| Crystal | Symmetry | System | Theory | Remark | Result |
|---|---|---|---|---|---|
| gas-phase dissociative ionization e⁻ + IrCp(SMe2) → Ir(SMe2) + Cp⁺ + 2 e⁻ | - | - | B2GP-PLYP-D3(BJ)//ωB97X-D3(BJ) | not checked against measurements; a ground state's spin is unsure | thermochemical threshold E_th(0 K) 11.93 eV |
| gaseous NbOCl3 | - | name: trichlorooxoniobium | ωB97M-V//ωB97X-D3(BJ) | - | Nb 4d character of the excess-electron orbital in the relaxed anion 69 %; Cl 3p character of the excess-electron orbital in the relaxed anion 22 %; fraction of the relaxed anion's excess-electron orbital outside the occupied free-atom shells 6 %; r_rms (added-electron orbital, anion at its optimized geometry) 1.6 Å |
| Ru(0001) with no preadsorbed species | - | band of the twist of CH2 bonded to C and S (mixed with the rock of CH3 bonded to C; one mode per cell) at the reacting site after the step EtSH → SEt* + H* (EtSH dissociates at a bond to H), 1.0 nm² cell | GGA-PBEsol | such values missed their lab check in r2SCAN+rVV10; the product may have lower forms | harmonic vibrational wavenumber ν̃ 956 cm-1 |
| reaction Ti(N(CH3)2)2(NH3)Cl2* → Ti(N(CH3)2)2Cl2* + NH3* on N/Ti-terminated TiN(100) | - | - | RPBE//rev-vdW-DF2 | this method puts whole depositions too far uphill | reaction energy for separately adsorbed reactants and products 0.10 eV |
| amorphous SiO2 surface with an OH density of 4.1 nm⁻² | - | reaction [C11H19O2]* + HfCp(NMe2)3 → NMe2* + [C11H19O2]Hf(C5H5)(NMe2)2* (HfCp(NMe2)3 = (cyclopentadienyl)tris(dimethylamido)hafnium) at a full inhibitor layer of 2,2,6,6-tetramethyl-3,5-heptanedione (enol) (bound by Hthd + OH* → C11H19O2* + H2O; 1.4 per nm²), less one molecule per cell,, 1.45 nm² cell | ωB97M-V//r2SCAN+rVV10 | not checked against measurements; one patch of a glass that a learned potential made; other bonds change too; the slab has a lower form | reaction energy with the products still adsorbed, referenced to the separated reactants -2.38 eV |
| wurtzite GaN with 25% Ca and 25% Hf on the cation sublattice | - | stress-free, one quasi-random Ga24Ca12Hf12N48 cell, uniform polarization reversal through the layered hexagonal structure | r2SCAN meta-GGA | the same calculation in r2SCAN+rVV10 missed its lab check; real films switch at far lower fields | intrinsic coercive field for forward switching, from the steepest slope of the energy path 13.3 MV/cm; intrinsic coercive field from max. dE/dP along the path, backward switching 13.5 MV/cm |
| zinc-blende AlP | F-43m | F on P's site, charge +2, F relaxed off the site, no free-carrier scattering, 1e20 defects/cm³, 300 K, relaxation-time approximation | r2SCAN + T-matrix and Boltzmann transport | this method missed its lab check on dopants that give free carriers; the defect's scattering is probably a little low | phonon frequency f_50 at 50% of the accumulated κ_ph 2.1 THz; phonon mean free path at 50% cumulative thermal conductivity 280 nm |
| *SiF2CH3 → *CH3 + *SiF2 on the Si-terminated (111) facet of C54-TiSi2 | - | - | rev-vdW-DF2 | not checked against measurements | reaction energy for separately adsorbed reactants and products 0.32 eV |
| W (110), bare | - | reaction HfCp(NMe2)3 → C11H22HfN3* + H* (by C-H scission; HfCp(NMe2)3 = (cyclopentadienyl)tris(dimethylamido)hafnium) at a full inhibitor layer of trimethoxy(phenyl)silane (bound by SiPh(OMe)3 → SiC9H13O3* + ½ H2; 1.3 per nm²), 1.48 nm² cell | optB88-vdW//r2SCAN+rVV10 | not checked against measurements | E_TS relative to the separated reactants -0.37 eV; energy barrier with respect to the adsorbed state 1.04 eV; shift of the transition-state energy by the inhibitor, inhibited less uninhibited surface, each at its best site 2.15 eV |
| clean monoclinic HfO2(001) | - | ordered monolayer of the alcohol C4H10O (R-OH → RO* + H*, R = butyl, H* on a surface anion), 3.79 molecules per nm², 1 per cell | optB88-vdW on rev-vdW-DF2 geometries | this kind of calculation missed its lab check; such changes were mostly too negative | vacuum level shift ΔE_vac on coating, excluding band bending -1.48 eV |
| Nb | Im-3m, #229 | freestanding 2.97-nm-thick (111)-oriented thin film, 31 atomic layers, 300 K, current along [10-1], by projection on atomic spheres | r2SCAN meta-GGA | a slightly lower magnetic state may exist | G_layer/G_total (ballistic, layer 13 from the top) 3.5 %; G_layer/G_total (ballistic, layer 14 from the top) 3.7 %; G_layer/G_total (ballistic, layer 15 from the top) 3.7 %; G_layer/G_total (ballistic, layer 16 from the top) 3.7 % |
| Ti2Sn3 | Cmce, #64 | r2SCAN structure, axes a < c < b | r2SCAN with spin–orbit coupling + Boltzmann transport with a constant relaxation time | the same calculation in r2SCAN missed its lab check on Hall coefficients for a constant mean free path; the mean Hall coefficient's sign depends on the scattering that is assumed; so anisotropic that a polycrystal's value can lie far from the mean | ordinary R_H (B ∥ a, B → 0, 295 K) -2.12 ×10⁻¹⁰ m³/C; ordinary R_H at 295 K (H ∥ b, low-field limit, negative if electron-like) -4.56 ×10⁻¹⁰ m³/C; low-field ordinary Hall coeff. (295 K, B ∥ c, n-type negative) -14.5 ×10⁻¹⁰ m³/C; low-field ordinary Hall constant at 295 K, averaged over field directions (positive if hole-like) -7.06 ×10⁻¹⁰ m³/C |
| bond scission of adsorbed Ir(C2H5)F5 that gives Ir(C2H4)F5* and H* on iridium (111) | - | - | optB88-vdW//rev-vdW-DF2 | the same calculation in rev-vdW-DF2 missed its lab check; further bonds break past the saddle | activation barrier relative to the adsorbed reactant 1.00 eV |
| interstitial H in a-InGaZnO4 cooled at a rate of 270 K ps⁻¹ | - | mean over sites | HSE06 (relaxed in HSE06) | a learned potential made the glass; not checked against measurements; in r2SCAN it would probably ionise first at some sites | lowest saddle-point energy relative to the initial site for one H hop between metals, q = -1 0.84 eV |
| amorphous gallium-zinc oxide (5:1 Ga:Zn) | - | Ga atom (neighbours O at 1.84, 1.86, 1.87 and 1.89 Å; nearest metal Ga at 3.00 Å; 4.53 Å from the defect) at an O vacancy holding one H (charge 0; as H on metal; the missing O was bonded to 3 Ga; nearest metals Ga at 1.7 Å, Ga at 2.2 Å, Ga at 2.4 Å, Ga at 3.1 Å and Zn at 3.5 Å) | LAK on r2SCAN geometries | a learned potential made the glass; this form is never the stable one in HSE06 | s-orbital spin population in the atom's PAW sphere 0.005 electrons; on-site p spin magnetisation within the PAW radius 0.005 electrons; local d spin magnetization in the PAW sphere 0.001 electrons |
| Cl at the Σ5 (310)[001] symmetric tilt grain boundary in bcc Mo | - | substituting for Mo, 1.27 solute atoms per nm² | r2SCAN meta-GGA | - | minimum Cl-Mo distance 2.46 Å; q_Bader(Cl solute) -0.83 e; extra boundary-normal displacement of the grains compared with the clean boundary (positive = expansion) -0.01 Å |
| amorphous phase of In-Ga-Zn-O with 3:2:1 cation stoichiometry | - | In atom (bonded to 4 O at 1.99 to 2.17 Å), defect-free, quenched sample 2 | LAK on r2SCAN geometries | such values missed their lab check, which had only other elements; a learned potential made the glass | ¹¹⁵In NMR quadrupolar coupling parameter C_Q -338 MHz |
| gas-phase dissociative electron attachment e⁻ + GeCl2(NEt2) → GeCl2 + NEt2⁻ | - | - | r2SCAN-D4//ωB97X-D3(BJ) | not checked against measurements | thermochemical threshold E_th(0 K) 0.62 eV |
| Al(iPr-amd)(C2H5)* on the mixed Al/Ni termination of NiAl(110) | - | iPr-amd: N,N'-diisopropylacetamidinate | rev-vdW-DF2 | - | largest C-N bond length inside the adsorbate 1.50 Å |
| NH2/NH-terminated a-Si3N4 (4.3 NH2 nm⁻², 4.3 NH nm⁻²) | - | etch step (*N)3Si(NH2) + HF(g) + NH3(g) → (*N)3SiF + NH3(g) + NH3(g) (HF replacing NH2, with NH3 as the proton's relay), at the Si that starts bonded to N at 1.72, N at 1.75, N at 1.77 and N at 1.77 Å, whose 1.72 Å bond breaks, 1.16 nm² cell | RPBE//r2SCAN+rVV10 | not checked against measurements; its edge-sharing tetrahedra may be unusually reactive; one patch of a glass that a learned potential made; one site of one small amorphous model; the surface is metastable, as it has a lower form | reaction energy from separated reactants to separated products -1.18 eV; reaction energy from separated reactants to adsorbed products -1.25 eV; energy to remove the two co-adsorbed product molecules to the gas phase 0.08 eV |
| Au/AlN(10-10) (single adatom, bare surface) | - | - | r2SCAN+rVV10 | - | minimum adatom–N distance in the ground-state adsorption geometry 2.21 Å; vertical distance above the outermost atom of the clean surface, at the minimum-energy site 1.74 Å; Bader charge in the ground-state adsorption site -0.37 e; adatom spin moment magnitude (Hirshfeld) at the preferred adsorption site 0.59 μ_B |
| aqueous cleavage of the Ge-Ge bond of Ge(GeH3)(OH)2-GeH3 (a cluster model of germanium) by water (helped by F⁻) | - | 3 further explicit waters, etchant at 1 mol/L, direct path with no adduct | ωB97M-V/C-PCM//B3LYP-D4 | this method missed its lab check; in ωB97M-V/SMD it lies below a neighboring minimum, so is no barrier from that side | Gibbs free energy change from the isolated reactants to the second transition state (hydrogen transfer) at 25 °C 107.1 kJ/mol |
| short-circuited Mo(110)/Hf0.5Zr0.5O2(001)/Mo(110) capacitor with a polar Pca2_1 film | - | 8 cation planes thick, ordered alloy, bcc Mo strained to fit the film, abrupt single-domain model, polarization counted from cubic fluorite, with 1/2 O added for each outermost cation at its top interface | r2SCAN+rVV10 | not checked against measurements | difference in electron barrier height averaged over both contacts (upward minus downward polarisation) 0.15 eV; E_up − E_down per unit area -0.16 J/m^2; top-electrode voltage at which both polarization states are equally stable (to first order) 0.15 V |
| cubic rocksalt (B1) Al0.67Sc0.33N with 8.33% yttrium substitution on the cation sublattice | - | stress-free, one quasi-random Al28Sc16Y4N48 cell | GGA-PBEsol | not checked against measurements | unit-cell parameter a 4.295 Å |